Calculated properties

Crystal, Space group, System, Functional, Remark, Result
tetragonal OSn, -, "Sn-site Ge, 1 of 16 replaced", r2SCAN+rVV10, -, density of states within about 0.4 eV of the Fermi level 0.038 states/eV per atom
KTl4Br5, Immm, "S substituting for Br (site 1 of 3), 1 in 15", DFT (PBEsol), doubtful: it relaxed to a cell whose proportions differ from the given one's by over 8%, substitution energy 2.26 eV
tetragonal AgGa4Ir3La2, P-4m2, "neutral Ir self-interstitial, 30-atom supercell", DFT (r2SCAN), -, density of states within about 0.4 eV of the Fermi level 0.547 states/eV per atom
IrNi4, -, "(100) film, about 8 Å thick ({310} on the underlying cubic axes), with Fe for the outermost Ni", vdW-DF-cx, -, density of states within about 0.2 eV of the Fermi level 1.466 states/eV per atom; spin polarisation near the Fermi level -16.02 %; largest spin moment on one atom 3.207 μB